Simulation summary

[DFT-PBEsol] NaCl-type SnSe, cell parameters taken from PbSe: mean distance to the closest neighbouring atom = 3.051 angstrom, mean Sn-site bond distance (CN = 6) = 3.051 angstrom
[DFT-PBEsol] Ru3Pt2Ni3 in P4mm, on the lattice of Fe3Pt2Ni3: mean distance to the closest neighbouring atom = 2.542 angstrom, mean Ru-site bond distance (CN = 12) = 2.591 angstrom
[DFT-PBEsol] Ni-Ag-Sn compound Ni3Ag3Sn2 in P4mm, No. 99, shear strain of +3% between the [110] and [001] directions: mean distance to the closest neighbouring atom = 2.633 angstrom, shortest Sn–X distance (X in the first shell) = 2.541 angstrom, maximum distance from Sn to its first-shell neighbors = 3.197 angstrom
[PBE+D3(BJ)] W4S5Se3 in P3m1, No. 156, -1.5% (0001) biaxial strain, out-of-plane dimension fixed: mean distance to the closest neighbouring atom = 2.441 angstrom, shortest Se–X distance (X in the first shell) = 2.512 angstrom, maximum distance from Se to its first-shell neighbors = 2.519 angstrom
[DFT-PBEsol] orthorhombic-I HfO2 in Pbca, No. 61, +1.6% (001) biaxial strain, out-of-plane dimension fixed: mean distance to the closest neighbouring atom = 2.096 angstrom, shortest O–X distance (X in the first shell) = 2.053 angstrom, maximum distance from O to its first-shell neighbors = 2.222 angstrom
[DFT-PBEsol] MgTiH3 (magnesium titanium hydride) in Cmcm, No. 63, cell parameters taken from MgZrH3: mean distance to the closest neighbouring atom = 1.948 angstrom, mean Ti-site bond distance (CN = 7) = 1.969 angstrom
[DFT-r2SCAN] Ag3Bi2AsSe6 in P-3m1, No. 164, cell parameters taken from Ag3Bi2SbSe6: mean distance to the closest neighbouring atom = 2.884 angstrom, mean As-site bond distance (CN = 6) = 2.808 angstrom
[PBE+D3(BJ)] Bi2Se (bismuth selenide) in P-3m1, No. 164, +3.6% strain along [11-20], no Poisson relaxation: mean distance to the closest neighbouring atom = 3.027 angstrom, shortest Se–X distance (X in the first shell) = 2.941 angstrom, maximum distance from Se to its first-shell neighbors = 3.319 angstrom
[DFT-PBE] In2Ga2P3Sb in Amm2, No. 38, -2.4% strain along [100], no Poisson relaxation: mean distance to the closest neighbouring atom = 2.474 angstrom, shortest P–X distance (X in the first shell) = 2.398 angstrom, maximum distance from P to its first-shell neighbors = 2.582 angstrom
[DFT-PBE] NaCl-type TbN, +1.6% strain along [111], no Poisson relaxation: mean distance to the closest neighbouring atom = 2.467 angstrom, shortest Tb–X distance (X in the first shell) = 2.467 angstrom, maximum distance from Tb to its first-shell neighbors = 2.467 angstrom
[DFT-PBE] HfMoN2 (hafnium molybdenum nitride) in P-3m1, No. 164, +1.6% (10-10) biaxial strain, out-of-plane dimension fixed: mean distance to the closest neighbouring atom = 2.252 angstrom, shortest Mo–X distance (X in the first shell) = 2.238 angstrom, maximum distance from Mo to its first-shell neighbors = 2.243 angstrom
[DFT-PBE] HfGeO4 in P-4m2, on the lattice of HfZrO4: mean distance to the closest neighbouring atom = 2.007 angstrom, mean Ge-site bond distance (CN = 4) = 1.994 angstrom
[rVV10] InPbAsI2 in P-6m2, No. 187, cell parameters taken from YPbAsI2: mean distance to the closest neighbouring atom = 3.088 angstrom, mean In-site bond distance (CN = 3) = 2.682 angstrom
[DFT-PBEsol] GaTe (gallium telluride), ultrathin sheet, uniaxial strain of +1% in the sheet plane, transverse to the shortest primitive vector: mean distance to the closest neighbouring atom = 2.552 angstrom, height difference Δz between the highest and lowest atoms = 4.975 angstrom, shortest Te–X distance (X in the first shell) = 2.666 angstrom, maximum distance from Te to its first-shell neighbors = 2.673 angstrom, in-plane strain perpendicular to the loading direction = -0.198 %
[DFT-PBE] LaPd2Sb2 (lanthanum palladium antimonide) in P4/nmm, No. 129, shear strain of +1.12% between the [110] and [001] directions (remark: doubtful: the cells may differ in a second way, such as a distortion that only some of them made, so their differences needn't come from the stated change): mean distance to the closest neighbouring atom = 2.802 angstrom, shortest Pd–X distance (X in the first shell) = 2.616 angstrom, maximum distance from Pd to its first-shell neighbors = 2.715 angstrom
[DFT-PBEsol] CdPbO3 (cadmium lead oxide) in R32, No. 155, cell parameters taken from CdSnO3: mean distance to the closest neighbouring atom = 2.140 angstrom, mean Pb-site bond distance (CN = 6) = 2.167 angstrom
[DFT-r2SCAN] Al2TeSe in P4/mmm, No. 123, cell parameters taken from In2TeSe: mean distance to the closest neighbouring atom = 3.169 angstrom, mean Al-site bond distance (CN = 13) = 3.391 angstrom
[DFT-PBE] HfZr3O8 in Pmm2, +1.5% biaxial strain in the (010) plane, other dimensions held: mean distance to the closest neighbouring atom = 2.074 angstrom, shortest Hf–X distance (X in the first shell) = 2.068 angstrom, maximum distance from Hf to its first-shell neighbors = 2.078 angstrom
[DFT-PBEsol] CuZr in Pm-3m, +1% uniaxial strain along [110], other dimensions held: mean distance to the closest neighbouring atom = 2.793 angstrom, shortest Zr–X distance (X in the first shell) = 2.793 angstrom, maximum distance from Zr to its first-shell neighbors = 2.811 angstrom
[DFT-PBE] SnSi11 (tin silicide) in Cm, No. 8, -2.25% strain along [001], no Poisson relaxation: mean distance to the closest neighbouring atom = 2.357 angstrom, shortest Si–X distance (X in the first shell) = 2.325 angstrom, maximum distance from Si to its first-shell neighbors = 2.547 angstrom
[DFT-PBEsol] Pb3ZrTi2O9 (lead zirconium titanium oxide) in Pm, No. 6, +2.25% (001) biaxial strain, out-of-plane dimension fixed: mean distance to the closest neighbouring atom = 2.018 angstrom, shortest Pb–X distance (X in the first shell) = 2.377 angstrom, maximum distance from Pb to its first-shell neighbors = 2.915 angstrom
[DFT-r2SCAN] MgTiInC (magnesium titanium indium carbide) in P-6m2, No. 187, cell parameters taken from MgZrInC: mean distance to the closest neighbouring atom = 2.476 angstrom, mean Ti-site bond distance (CN = 3) = 2.134 angstrom
[DFT-PBEsol] Pb2ZrNbO6 (lead zirconium niobium oxide) in Fm-3m, No. 225, +2.4% (001) biaxial strain, out-of-plane dimension fixed: mean distance to the closest neighbouring atom = 2.213 angstrom, shortest Zr–X distance (X in the first shell) = 2.090 angstrom, maximum distance from Zr to its first-shell neighbors = 2.144 angstrom
[DFT-PBE] CsKPdBr4 (cesium potassium palladium bromide) in Pmmm, No. 47, shear strain of +6.75% between the [100] and [010] directions: mean distance to the closest neighbouring atom = 2.779 angstrom, shortest K–X distance (X in the first shell) = 3.404 angstrom, maximum distance from K to its first-shell neighbors = 3.639 angstrom